First-principles data

Formula	System	Functional	Remark	Harmonic frequency [cm-1]	Harmonic vibrational frequency upon H-to-D isotopic substitution [cm-1]
(101)-oriented alpha-cristobalite SiO<sub>2</sub> with 4.9 Q3 Si-OH surface sites per nm²	band of the bend of OH bonded to Zn (one mode per cell) at the reacting site before the step Zn-O-H* + HfCl4 → Zn-O-HfCl3* + HCl (earlier: ZnMe2 binds at O-H and loses Me as CH4, then H2O replaces the grafted group's Me with OH, releasing CH4), cell area 1.6 nm²	r2SCAN+rVV10	such values missed their lab check in r2SCAN+rVV10	791	593